PBEsol gives a neutral oxygen self-interstitial (O_i) in orthorhombic ordered Hf0.75Zr0.25O2 (space group Pmm2) (24-atom cell) a maximum displacement of a host atom from its unrelaxed position of 0.664 Å.

PBE gives NaGa3 (space group Fm-3m) an E_form of -0.01 eV/atom.

LDA predicts that the (11-20) facet of theta-TaN (8.9 Å film) has a work function Φ of 4.68 eV. Experiment gives TaN (phase not stated) a work function of 4.3 eV (film, approximate, gate metal).

PBEsol predicts that selenium replacing tellurium (Se_Te) in a sheet of CuTe (1 in 16) has a work function Φ of 4.48 eV.